Simulation summary

zinc-blende CdSe in F-43m, Cu substituting for Cd, 1 in 16 by DFT (r2SCAN) (remark: doubtful) => total spin moment per cell 1 Bohr magnetons
Si5GeN8 in Cc, B substituting for Si (site 2 of 5), 1 in 10 by DFT (LDA) (remark: doubtful: the moment doesn't fit the electron count, so bands are partly filled on this k-mesh) => total spin moment per cell 0.887 Bohr magnetons, largest atomic spin magnetic moment 0.356 Bohr magnetons
SnGeSiN4 in Pm, neutral Sn vacancy (site 1 of 2), 28-atom cell by DFT-PBEsol => total spin moment per cell 4 Bohr magnetons, largest atomic spin magnetic moment 0.869 Bohr magnetons
cubic perovskite rubidium cadmium fluoride, point defect V_Cd (q = 0), supercell size: 40 atoms by DFT-PBEsol (remark: doubtful) => total spin moment per cell 0.000 Bohr magnetons
ordered Sc0.5In0.5N in R-3m, point defect V_In (q = 0), biaxial ε_∥ = +2% in (0001) ({111} in cubic indices), 28 atoms/cell by r2SCAN+rVV10 => total spin moment per cell 2.994 Bohr magnetons, largest atomic spin magnetic moment 0.264 Bohr magnetons
Si6CN7 in Pm, intermediate pair configuration by PBEsol+D3 (remark: doubtful: the moment doesn't fit the electron count, so bands are partly filled on this k-mesh) => total spin moment per cell 1.499 Bohr magnetons, largest atomic spin magnetic moment 0.651 Bohr magnetons
InCu2ScO4 in P-3m1, point defect N_O (site 2 of 2), 25% N substitution by PBEsol+U (remark: doubtful) => total spin moment per cell 1 Bohr magnetons, largest atomic spin magnetic moment 0.572 Bohr magnetons
GaInScN3 in P3m1, point defect V_N (q = 0) (next to 3 In and 3 Sc), supercell size: 24 atoms by revTPSS (remark: doubtful: the moment doesn't fit the electron count, so bands are partly filled on this k-mesh) => total spin moment per cell 0.781 Bohr magnetons, largest atomic spin magnetic moment 0.094 Bohr magnetons
niobium tetrabromide in C2/m, point defect Te_Br (site 3 of 3), 12.5% Te substitution by DFT (r2SCAN) => total spin moment per cell 1 Bohr magnetons, largest atomic spin magnetic moment 0.417 Bohr magnetons
Li3VO4 in Pmn21, neutral Li vacancy (site 1 of 2), 32-atom cell by DFT (r2SCAN) => total spin moment per cell 1 Bohr magnetons, largest atomic spin magnetic moment 0.191 Bohr magnetons
MnSbSe2I in C2/m, point defect Mn_Sb (q = 0), supercell size: 30 atoms by DFT-PBEsol => total spin moment per cell 34 Bohr magnetons, largest atomic spin magnetic moment 4.152 Bohr magnetons
nickel, point defect In_Ni, 12.5% In substitution by DFT (LDA) (remark: doubtful) => total spin moment per cell 2.448 Bohr magnetons